| formula | space group | case | method | remark | result |
|---|---|---|---|---|---|
| SnNCl | Pmmn, orthorhombic | - | HSE06 hybrid DFT | - | calculated band gap Eg 2.2 eV |
| scheelite-type PbMoO4 | - | - | r2SCAN meta-GGA | - | electron density-of-states effective mass 4.66 m0; effective electron mass mn* in the direction of lowest mass 0.80 m0; effective electron mass mn* in the direction of largest mass 18.16 m0; energy of the next band above the CBM at the same k-point, relative to the CBM 0.63 eV; valence-band DOS effective mass 4.59 m0; hole effective mass in the lightest direction 1.22 m0 |
| Cd7In2Te10 | C2, monoclinic | - | r2SCAN+rVV10 | - | mass per unit volume 5.74 g/cm³; signed distance to the hull of all other phases (positive above) 5 meV/atom; cohesive energy per atom 2.58 eV per atom |
| Zr2Ag | I4/mmm, tetragonal | - | r2SCAN meta-GGA | - | ΔEf -0.1 eV per atom |
| SnP3 | R-3m, rhombohedral | - | PBEsol, quasi-harmonic to first order | - | PBEsol coefficient of linear thermal expansion (CLTE) at 300 K, averaged over the three axes 11.2 ×10⁻⁶ K⁻¹; average αL (PBEsol, 300–1000 K) 11.6 ×10⁻⁶ K⁻¹; thermodynamic Gruneisen parameter γth from PBEsol at T = 300 K 0.83; PBEsol thermal pressure coefficient at 300 K 1.52 MPa/K |
| Zr3Se4 | Cmmm, orthorhombic | - | GGA-PBEsol | - | ΔEf -1.4 eV per atom |
| Li3La3Sn2S8 | R3m, rhombohedral | - | r2SCAN meta-GGA | - | mass per unit volume 4.08 g/cm³; cohesive energy per atom 4.59 eV per atom |
| Li3BaTcN4 | I41/a | - | a learned potential, on a structure that the potential relaxed and DFT didn't | - | mean atomic volume of the structure optimised with a machine-learned potential and not with DFT 13.29 Å3/atom; energy of formation ΔEf from a machine-learned interatomic potential at the geometry optimized with that potential rather than DFT -0.604 eV per atom; ΔE_MLIP vs. competing phases (MLIP-relaxed, not DFT-relaxed) 42 meV/atom |
| PtUO4 | C2/m, monoclinic | temperature: 600, doping: 20 | a constant relaxation time in r2SCAN with spin-orbit coupling | - | S (n-type, 10²⁰ cm⁻³, 600 K, constant τ) -434 μV/K; thermopower at 600 K for hole doping of 10²⁰ cm⁻³ within the constant scattering time approximation 350 μV/K |
| SrRuPH | P4/nmm, tetragonal | - | r2SCAN meta-GGA | - | line resistivity at 8 nm linewidth and 300 K (square cross-section, r2SCAN) 40.3 micro-ohm cm |
| LuZrSb | P4/nmm, tetragonal | - | phonons alone in PBEsol, at 300 K | - | electron λ_mfp(300 K) 3.8 nm |
| Nd3Si2C2 | Cmmm, orthorhombic | - | r2SCAN meta-GGA | 4f moments left out | net spin moment 0.0 μ_B/atom |